Simulation summary

Task: estimate the HSE12s result for Ti₂RuNiSb₂ (I4̄2d).
Answer: calculated band gap 0.59 eV

Task: estimate the HSE result for Lu₂S₃ (Pnma) (+1% uniaxial strain along [001]).
Answer: calculated band gap 1.55 eV
In experiments on unstrained Lu2S3 (corundum, R-3c), the band gap is 3.18 eV.

Q: What does r²SCAN+D3(BJ) give for Al₃GaS₄F₄ (P3m1)?
A: The calculated band gap is 4.09 eV.

Task: estimate the r²SCAN result for Ag₄Cl₂IBr (Ama2).
Answer: calculated band gap 1.40 eV

Q: What does N12 give for Ti5Ge3Se (P63/mcm)?
A: The calculated band gap is 0.00 eV.

Q: What does HSE give for Ga₂In₅As₂Sb₅ (R3m)?
A: The calculated band gap is 0.00 eV.

Task: estimate the r²SCAN result for LaSiBi₂ (P4/mmm) (on the lattice of LaGeBi2).
Answer: calculated band gap 0.00 eV

Q: What does GFN1-xTB (tight binding) give for AlB₇P₆As₂ (P3m1)?
A: The calculated band gap is 0.00 eV.

Task: estimate the DFT-LDA result for cubic CaF₂.
Answer: calculated band gap 6.93 eV
Measurements on it find a band gap of 12.0 eV (approximate value).

Q: What does r²SCAN+rVV10 give for SnSi₅C₂ (Pmm2) (+5.4% shear strain between [010] and [100])?
A: The calculated band gap is 0.00 eV.

Q: What does SOGGA11-X give for CdInGaGeN₄ (I4̄)?
A: The calculated band gap is 3.56 eV.

Q: What does N12-SX give for Ta₂HfSiC₄ (P3m1)?
A: The calculated band gap is 0.00 eV.

Task: estimate the DD-RSH-CAM result for CsKCa₂Sb₂ (P4mm) (on the lattice of CsKCa2Bi2).
Answer: calculated band gap 2.26 eV

Task: estimate the HSE result for CaPbSn₂Te₄ (Cmmm).
Answer: calculated band gap 0.49 eV

Q: What does LC-ωPBE give for Li₆Ba₄TaNbN₈ (C2)?
A: The calculated band gap is 8.65 eV.

Task: estimate the HSE result for SrAuCuGe₂ (I4̄m2).
Answer: calculated band gap 0.00 eV